Simulation summary

We ran DFT (r2SCAN) on an O atom (bonded to 3 In; 2.73 Å from the defect) at interstitial H (charge -1; as H on metal; nearest metals Ga at 1.6 Å, Zn at 2.4 Å, Zn at 2.4 Å, Zn at 2.8 Å and In at 3.0 Å) in amorphous InGaZnO4 of low density (5.24 g/cm³) (remark: such values missed their lab check; a learned potential made the glass; usually not the lowest form at this charge) and found that its electric quadrupole coupling constant C_Q of the O-17 nucleus is 2.62 MHz and its EFG asymmetry parameter η is 0.78.